Simulation summary

formula & space group & method & result \\
\hline
ScTiIrZn & F-43m & DFT (r2SCAN) & minimum Sc–Ir interatomic distance 2.76 Å; minimum Sc–Zn interatomic distance 2.76 Å; minimum Ti–Ir interatomic distance 2.76 Å \\
YZrGa intermetallic & P4/nmm & DFT (r2SCAN) & formation energy from the elements -0.52 eV/atom \\
La₂ZnAl intermetallic & Pmm2 & DFT (r2SCAN) & average Bader volume of La 25.2 Å3; average Bader volume of Zn 25.9 Å3; average Bader volume of Al 28.2 Å3 \\
Cr₄F₁₁O & P1 & r2SCAN+U shifted to the HSE06 gap & n∞ 1.76; electronic part of the relative permittivity (εel) 3.11; index of refraction n for 589 nm light 1.85; long-wavelength refractive-index anisotropy 0.322; birefringence (λ = 589 nm) 0.468; optical absorption edge at 1 μm⁻¹ (direct transitions only) 2.74 eV \\
CaMn3Cl8 & R-3m & r2SCAN+U+rVV10 & electron mass m* in the basal (ab) plane 1.6 m_e \\
CrMnRu₄ intermetallic & Amm2 & DFT (r2SCAN) & maximum spin moment within an atomic sphere 3.27 μB; energy by which the best altermagnetic configuration is favored over the best non-altermagnetic one -64 meV per magnetic atom \\
Nb₆MoMn intermetallic & I4/mmm & DFT (r2SCAN) & net magnetic moment μ 0.00 Bohr magnetons per atom \\
FeCo₃ intermetallic & P4/mmm & DFT (r2SCAN) & net magnetization 2.16 T; spin polarization at the Fermi level -58 % \\
Sr₃Pd₃Ga₂ intermetallic & Cmcm & DFT (r2SCAN) & reflectivity at 450 nm 48 %; reflectivity at 550 nm 58 %; reflectivity at 633 nm 61 %; reflectivity at 650 nm 62 % \\
C₁₄H₈N₂S₂ & P2₁/c & r2SCAN+rVV10 & electron effective mass at 14° from the normal to the ab plane 2.0 m_e; electron effective mass along b 3.0 m_e; me* (14° from [100]) 5.6 m_e \\
Sc₂Co intermetallic & I4/mcm & DFT (r2SCAN) & width of the hyperbolic frequency range 0.00 eV; mean imaginary part of the interband dielectric function from 800 to 2500 nm 35 \\
FeCm₄OS₆ & P6₃mc & r2SCAN shifted to the HSE06 gap & index of refraction at 589 nm for light polarized perpendicular to the c-axis 2.64; index of refraction for c-polarized light (589 nm) 2.85 \\